Crystal, Symmetry, Case, Functional, Remark, Highest-frequency Γ mode without LO–TO splitting [cm-1]
AlB2-type YB2, P6/mmm, -3% uniaxial strain along [11-20], DFT (r2SCAN), without LO-TO splitting, 676